DFT results

Mn diffusion along the Σ7 (21-30)[0001] symmetric tilt grain boundary in hcp Ru was studied in DFT-r2SCAN (remark: this method missed its lab check), where its segregation energy referenced to the solute's lowest-energy site in bulk Ru (negative values favor segregation) equals -0.72 eV.